First-principles data

Formula  Symmetry  Case  Method  Remark  Isotropic ¹³C hyperfine coupling a [MHz]  Axial ¹³C hyperfine coupling b (A∥ = a + 2b) [MHz]
4H-SiC  P63mc  Mg on Si's site next to a vacancy of C, 4H polytype, charge -1, spin 1/2, on the hexagonal site of C and the quasi-cubic site of Si, about Cs symmetry, nucleus: C with 4 Si at 1.87 to 1.90 Å, 4.88 Å from the atom with the most spin, mean of 2 alike  r2SCAN on HSE06 geometries  in a test radical the isotropic part was over 25% off the all-electron value  24.4  2.78